First-principles data

Ru (P6₃/mmc), random substitution of ruthenium by germanium, N_defects/N_sites = 6.2/100, static ions, directional average by PBEsol + Kubo-Greenwood → residual resistivity 50.5 μΩ cm, residual resistivity per defect concentration 8.1 μΩ cm per % of sites
Al (Fm3̄m), random substitution of aluminum by titanium, N_defects/N_sites = 5.8/100, static ions, directional average by LDA + Kubo-Greenwood on PBEsol geometries → residual resistivity 32.5 μΩ cm, residual resistivity per defect concentration 5.6 μΩ cm per % of sites
Rh (Fm3̄m), random substitution of rhodium by tin, N_defects/N_sites = 12.0/100, static ions, directional average by r²SCAN + Kubo-Greenwood on PBEsol geometries → residual resistivity 45.2 μΩ cm, residual resistivity per defect concentration 3.8 μΩ cm per % of sites
CuAl2 (I4/mcm), randomly placed Cl atoms on Al sites, 2.9 per 100 lattice sites, or 4% of the Al sites, atoms at rest, averaged over directions by r²SCAN + Kubo-Greenwood on PBEsol geometries (remark: many defects may have changed form on relaxing) → residual resistivity 33.8 μΩ cm, residual resistivity per defect concentration 12 μΩ cm per % of sites